Within r²SCAN+rVV10, Pm3̄m TiIr₃(110) grown on I4/mmm WSi₂(001) is found to have an ideal work of separation of 5.66 J m⁻², a shortest nearest-neighbor distance across the interface of 2.19 angstrom and a ΔΦ (TiIr₃ relative to WSi₂) of 0.19 eV.
SrHfO₃(001) covered by Os(0001) was studied in r²SCAN+rVV10 (remark: this method failed a lab check: a work of adhesion's change between two substrates), where its ideal work of separation equals 1.79 J m⁻², its work of adhesion (limited to the metal's work of cohesion) equals 1.79 J m⁻² and its contact angle θ equals 121 deg.
Within r²SCAN+rVV10, LaPO₄(010) covered by Pd(001) (remark: this method failed a lab check: a work of adhesion's change between two substrates) is found to have an ideal work of separation of 0.77 J m⁻², a work of adhesion (limited to the metal's work of cohesion) of 0.77 J m⁻² and a contact angle θ of 129 deg.
Within r²SCAN+rVV10, Fm3̄m Au(111) grown on R3̄c LaAlO₃(112̄0) (remark: this method failed a lab check: work of separation) is found to have an ideal work of separation of 0.82 J m⁻².
Within r²SCAN+rVV10, BeAl₂O₄(100) covered by TiAl(101) (remark: this method failed a lab check: a work of adhesion's change between two substrates) is found to have an ideal work of separation of 1.72 J m⁻², a work of adhesion (limited to the metal's work of cohesion) of 1.72 J m⁻² and a contact angle θ of 99 deg.
I4̄2d ZnSnAs₂(101) grown on P6₃/mmc MoSe₂(0001) was studied in r²SCAN+rVV10, where its ideal work of separation equals 0.22 J m⁻², its shortest nearest-neighbor distance across the interface equals 3.15 angstrom and its interface dipole equals -0.04 eV.
P6₃/mmc BaAgP(101̄0) grown on Fm3̄m BaO(100) was studied in r²SCAN+rVV10, where its ideal work of separation equals 0.61 J m⁻², its shortest nearest-neighbor distance across the interface equals 2.28 angstrom and its interface dipole equals 1.54 eV.
Pmc2₁ AlInN₂(010) [wurtzite (10-10)] grown on Pnma Sr₂Ge(100) was studied in r²SCAN+rVV10, where its ideal work of separation equals 1.98 J m⁻², its shortest nearest-neighbor distance across the interface equals 2.44 angstrom and its interface dipole equals 1.98 eV.
Pmmn Cu₃Ge(100) grown on Fm3̄m PbSe(111) was studied in r²SCAN+rVV10 (remark: this method failed a lab check: work of separation), where its ideal work of separation equals 0.53 J m⁻².
Within r²SCAN+rVV10, P6₃/m Si₃N₄(101̄0) grown on P3̄m1 Ge₂Sb₂Te₅(0001) is found to have an ideal work of separation of 0.83 J m⁻², a shortest nearest-neighbor distance across the interface of 2.10 angstrom and an interface dipole of 1.85 eV.
Within r²SCAN+rVV10, Fm3̄m CoSi₂(111) grown on I4/mmm NbPd₃(112) is found to have an ideal work of separation of 3.66 J m⁻², a shortest nearest-neighbor distance across the interface of 2.32 angstrom and a ΔΦ (CoSi₂ relative to NbPd₃) of 0.31 eV.
Pnma BaCu2S2(001) on P-421m BaTe3(101) was studied in r²SCAN+rVV10, where its ideal work of separation equals 1.02 J m⁻², its shortest nearest-neighbor distance across the interface equals 2.50 angstrom and its interface dipole equals 0.83 eV.